Computed values

formula  system  theory  remark  log10 of the ratio of the uptake rate on Ru(0001) to that on SiOCH at 150 °C
bare Ru(0001) versus methylated amorphous SiO2 (SiOCH model) with 2.8 Si-CH3 per nm² and 1.4 OH per nm²  initial uptake of tricarbonyl(trimethylenemethane)ruthenium after the inhibitor benzotriazole (100 Pa; a full layer wherever it stays), precursor at 10 Pa  transition-state theory on optB88-vdW//r²SCAN+rVV10 (no better than guessing on published processes)  r2SCAN+rVV10 missed its lab check on sticking probabilities; first steps on ideal surfaces, not a film's selectivity; one patch of a glass that a learned potential made; the slab may have a lower form; this approach missed its lab check on selectivity; uptake on Ru(0001) is rough; uptake on SiOCH may be too low  8.2